DFT results

Crystal; Space group; Functional; Result
WTe₂; R3m; r2SCAN+rVV10; "1D u_rms(W) at 298 K 0.079 Å; 1D u_rms(Te) at 298 K 0.083 Å"
AgPdInO4; Imma; DFT (r2SCAN); "1D u_rms(Ag) at 298 K 0.111 Å; 1D u_rms(Pd) at 298 K 0.065 Å; 1D u_rms(In) at 298 K 0.081 Å; 1D u_rms(O) at 298 K 0.083 Å"
AlB2-type ScB₂; -; DFT (r2SCAN); "1D u_rms(Sc) at 298 K 0.052 Å; 1D u_rms(B) at 298 K 0.061 Å"
LaAgO3; Pbcm; DFT (r2SCAN); "1D u_rms(Ag) at 298 K 0.071 Å; 1D u_rms(La) at 298 K 0.071 Å; 1D u_rms(O) at 298 K 0.088 Å"
α-SnS; Pnma; r2SCAN+rVV10; "1D u_rms(Sn) at 298 K 0.125 Å; 1D u_rms(S) at 298 K 0.118 Å"
Ti₄P₃; I4̄3d; DFT (r2SCAN); "1D u_rms(Ti) at 298 K 0.072 Å; 1D u_rms(P) at 298 K 0.069 Å"
α-CoSO₄; -; r2SCAN+U; "1D u_rms(Co) at 298 K 0.086 Å; 1D u_rms(S) at 298 K 0.074 Å; 1D u_rms(O) at 298 K 0.095 Å"
LiMnF₄·H₂O; Pnma; r2SCAN+U; "1D u_rms(Li) at 298 K 0.132 Å; 1D u_rms(Mn) at 298 K 0.081 Å; 1D u_rms(O) at 298 K 0.128 Å; 1D u_rms(H) at 298 K 0.204 Å; 1D u_rms(F) at 298 K 0.119 Å"